{"formula": "orthorhombic Ti2VO6 (titanium vanadium oxide)", "sg": "Pnnm, No. 58", "case": "(100) face, 4.7 Å thick film", "xc": "CHGNet 0.3.0 (machine-learned potential)", "surface formation energy [J m-2]": 0.52}
{"formula": "Ru2Rh", "sg": "P-3m1", "case": "(0001) surface, 12.8 Å film", "xc": "r²SCAN", "surface formation energy [J m-2]": 2.11}
{"formula": "rhombohedral AgAl6 intermetallic", "sg": "R-3m, No. 166", "case": "(11-20) face, 5.7 Å thick film", "xc": "r2SCAN+D3(BJ)-ATM", "remark": "doubtful: it includes the strain energy of another functional's geometry", "surface formation energy [J m-2]": 1.16}
{"formula": "tetragonal La3AuZn2 intermetallic", "sg": "P4/mmm, No. 123", "case": "(110) face, 10.5 Å thick film", "xc": "PET-OMAD-S (machine-learned potential)", "surface formation energy [J m-2]": 0.72}
{"formula": "tetragonal MgPtGa3 intermetallic", "sg": "I4mm, No. 107", "case": "(100) face, 5.7 Å thick film", "xc": "PBEsol", "surface formation energy [J m-2]": 1.02}
{"formula": "tetragonal Pb4GeTe5", "sg": "I4, No. 79", "case": "(110) face, 21.3 Å thick film", "xc": "HSE06", "surface formation energy [J m-2]": 0.21}
{"formula": "tetragonal InGa2Al2N5 (indium gallium aluminum nitride)", "sg": "I4mm, No. 107", "case": "(110) face, 8.6 Å thick film", "xc": "HSE06", "surface formation energy [J m-2]": 0.74}
{"formula": "tetragonal Y3Au2Ga intermetallic", "sg": "P4/mmm, No. 123", "case": "(110) face, 10.0 Å thick film", "xc": "HSE06", "remark": "doubtful: it includes the strain energy of another functional's geometry", "surface formation energy [J m-2]": 1.07}
{"formula": "monoclinic SrYCuS3 (strontium yttrium copper sulfide)", "sg": "P21/m, No. 11", "case": "(010) face, 5.8 Å thick film", "xc": "SevenNet-l3i5 (machine-learned potential)", "surface formation energy [J m-2]": 0.84}
{"formula": "orthorhombic Hg4CdS2Se3", "sg": "Imm2, No. 44", "case": "(100) face, 8.5 Å thick film", "xc": "LDA", "remark": "doubtful: it includes the strain energy of another functional's geometry", "surface formation energy [J m-2]": 0.33}
{"formula": "rhombohedral TlLaSSe", "sg": "R3m, No. 160", "case": "(11-20) face, 8.6 Å thick film", "xc": "r2SCAN+SOC", "remark": "doubtful: it includes the strain energy of another functional's geometry", "surface formation energy [J m-2]": 0.58}
{"formula": "tetragonal NbMo8 intermetallic", "sg": "I4/mmm, No. 139", "case": "(110) face, 6.7 Å thick film", "xc": "HSE06", "remark": "doubtful: it includes the strain energy of another functional's geometry", "surface formation energy [J m-2]": 3.40}
{"formula": "cubic Au4Al intermetallic", "sg": "P213, No. 198", "case": "(001) face, 3.5 Å thick film", "xc": "r²SCAN", "surface formation energy [J m-2]": 0.92}
{"formula": "orthorhombic Ba2IrO3 (barium iridium oxide)", "sg": "Immm, No. 71", "case": "(010) face, 8.0 Å thick film", "xc": "LDA", "remark": "doubtful: it includes the strain energy of another functional's geometry", "surface formation energy [J m-2]": 1.07}
{"formula": "SrRuIrGa2", "sg": "I-4m2", "case": "(100) surface, 8.5 Å film", "xc": "PBEsol", "surface formation energy [J m-2]": 1.53}
{"formula": "tetragonal AgCuAl2Se4 (silver copper aluminum selenide)", "sg": "I-42m, No. 121", "case": "(100) face, 8.4 Å thick film", "xc": "PBEsol", "surface formation energy [J m-2]": 0.97}
{"formula": "tetragonal IrRhCoAl3 intermetallic", "sg": "P4mm, No. 99", "case": "(110) face, 4.2 Å thick film", "xc": "HSE06", "remark": "doubtful: it includes the strain energy of another functional's geometry", "surface formation energy [J m-2]": 2.10}
{"formula": "hexagonal Pt2Zn4AlSi (platinum zinc aluminum silicide)", "sg": "P-6m2, No. 187", "case": "(11-20) face, 8.4 Å thick film", "xc": "BLYP", "remark": "doubtful: it includes the strain energy of another functional's geometry", "surface formation energy [J m-2]": 0.79}
{"formula": "hexagonal Nb2CN", "sg": "P-6m2, No. 187", "case": "(11-20) face, 6.0 Å thick film", "xc": "PBEsol", "surface formation energy [J m-2]": 3.21}
{"formula": "MnNiN2", "sg": "I-42d", "case": "(110) surface, 9.0 Å film", "xc": "r²SCAN", "surface formation energy [J m-2]": 1.48}
{"formula": "orthorhombic Ca2BN2F", "sg": "Pnma, No. 62", "case": "(001) face, 9.9 Å thick film", "xc": "HISS", "remark": "doubtful: it includes the strain energy of another functional's geometry", "surface formation energy [J m-2]": 0.80}
{"formula": "orthorhombic TaPd6Cu5 intermetallic", "sg": "Cmmm, No. 65", "case": "(010) face, 17.6 Å thick film", "xc": "HSE06", "remark": "doubtful: it includes the strain energy of another functional's geometry", "surface formation energy [J m-2]": 1.37}
{"formula": "tetragonal Y4Al2O (yttrium aluminum oxide)", "sg": "I4/mmm, No. 139", "case": "(100) face, 4.5 Å thick film", "xc": "PBEsol", "surface formation energy [J m-2]": 1.13}
{"formula": "tetragonal Zr4TaN4 (zirconium tantalum nitride)", "sg": "I4/m, No. 87", "case": "(001) face, 9.2 Å thick film", "xc": "PET-MAD-S 1.6 (machine-learned potential)", "surface formation energy [J m-2]": 1.71}
{"formula": "orthorhombic Nb3MoRu intermetallic", "sg": "Cmcm, No. 63", "case": "(001) face, 9.0 Å thick film", "xc": "r2SCAN+SOC", "surface formation energy [J m-2]": 2.68}
{"formula": "rhombohedral Fe7Pt6 intermetallic", "sg": "R-3m, No. 166", "case": "(10-11) face, 4.1 Å thick film", "xc": "r²SCAN", "remark": "doubtful: it includes the strain energy of another functional's geometry", "surface formation energy [J m-2]": 1.95}
{"formula": "orthorhombic TiZrAs2Te2", "sg": "Imm2, No. 44", "case": "(100) face, 5.4 Å thick film", "xc": "PBEsol", "surface formation energy [J m-2]": 1.05}
{"formula": "FeCo2Ni2", "sg": "R-3m", "case": "(10-11) surface, 6.4 Å film", "xc": "PBEsol", "surface formation energy [J m-2]": 2.85}
{"formula": "Rb2NaCrF6", "sg": "Fm-3m", "case": "(110) surface, 8.9 Å film", "xc": "SevenNet-0 (machine-learned potential)", "surface formation energy [J m-2]": 0.40}
{"formula": "tetragonal Zr2PtSi2 (zirconium platinum silicide)", "sg": "P4/mbm, No. 127", "case": "(100) face, 9.5 Å thick film", "xc": "LDA", "remark": "doubtful: it includes the strain energy of another functional's geometry", "surface formation energy [J m-2]": 2.28}
{"formula": "rhombohedral MgSn4Te5 (magnesium tin telluride)", "sg": "R-3m, No. 166", "case": "(11-20) face, 6.6 Å thick film", "xc": "HSE06", "remark": "doubtful: it includes the strain energy of another functional's geometry", "surface formation energy [J m-2]": 0.38}
{"formula": "orthorhombic Zr2Ni2In intermetallic", "sg": "Cmmm, No. 65", "case": "(110) face, 15.0 Å thick film", "xc": "r²SCAN", "surface formation energy [J m-2]": 2.03}